Computed values

At the RPBE level, As2 Ba1 Cu2 in No. 12 shows a density of states within about 0.2 eV of the Fermi level of 0.440 states/eV per atom.
At the optB88-vdW level, TiNiGePb in Pmn21 shows a density of states within about 0.2 eV of the Fermi level of 0.410 states/eV per atom.
At the PBE level, Ge1 Mo1 in No. 198 shows a density of states within about 0.2 eV of the Fermi level of 0.756 states/eV per atom.
At the PW91 level, TiAl3-type VPt3 shows a density of states within about 0.2 eV of the Fermi level of 0.910 states/eV per atom, a mean Fermi velocity of 3.163 10⁵ m/s, a spin polarisation near the Fermi level of 30.14 % and a largest spin moment on one atom of 0.589 μB. Experimentally, VPt3 (phase not stated) has an ordered moment of 1 μB (for V, 1.7 K, atomically ordered).
According to LDA, C1 Cr1 Nb1 in No. 10 has a density of states within about 0.2 eV of the Fermi level of 0.646 states/eV per atom.
At the PBEsol level, Cr3 Mn1 Se4 in No. 10 shows a density of states within about 0.2 eV of the Fermi level of 0.743 states/eV per atom, a spin polarisation near the Fermi level of -16.55 % and a largest spin moment on one atom of 3.456 μB.
At the PBEsol level, Cd2 Se2 Sn1 Te1 in No. 156 (at 1.5 GPa) shows a density of states within about 0.2 eV of the Fermi level of 0.126 states/eV per atom.
At the PBEsol level, BiAuPdSn in P3m1 shows a density of states within about 0.2 eV of the Fermi level of 0.414 states/eV per atom, a mean Fermi velocity of 9.138 10⁵ m/s, a Drude plasma energy (mean over directions) of 6.848 eV, a Drude plasma energy (in the basal plane) of 7.243 eV, a Drude plasma energy (along c) of 5.981 eV and a resistivity times mean free path, ρλ (mean over directions) of 10.68 10⁻¹⁶ Ω m².
According to rev-vdW-DF2, beta-Hg in I4/mmm has a density of states within about 0.2 eV of the Fermi level of 0.204 states/eV per atom and a mean Fermi velocity of 10.63 10⁵ m/s.
At the PBE level, L10 NiFe in No. 123 shows a density of states within about 0.2 eV of the Fermi level of 0.638 states/eV per atom, a mean Fermi velocity of 4.687 10⁵ m/s, a spin polarisation near the Fermi level of -44.69 % and a largest spin moment on one atom of 2.635 μB. Measurements on Fe0.5Ni0.5 (alloy, Fm-3m) find an ordered moment of 2.54 μB (single crystal, for Fe, 300 K, disordered, neutron scattering).
At the revTPSS level, Bi1 S1 Sb1 Zn1 in No. 129 (at 3 GPa) shows a density of states within about 0.2 eV of the Fermi level of 0.170 states/eV per atom.
At the PBEsol level, In3 Mg3 Y2 in No. 187 shows a density of states within about 0.2 eV of the Fermi level of 0.652 states/eV per atom.